First-principles data

Crystal & System & Theory & Reacting N-O distance at the transition state [Å] & Reacting N-W distance at the transition state [Å] & Reacting O-W distance at the transition state [Å] \\
\hline
W(110) (clean surface) & reaction Mo(MeCp)(CO)2(NO) → O* + C8H7MoNO2* (Mo(MeCp)(CO)2(NO) = dicarbonyl(methylcyclopentadienyl)(nitrosyl)molybdenum) at a full inhibitor layer of acetic acid (bound by AcOH → C2H3O2* + ½ H2; 7.4 per nm²), less one molecule per cell,, 1.48 nm² cell & r2SCAN+rVV10 & 1.61 & 3.39 & 1.82 \\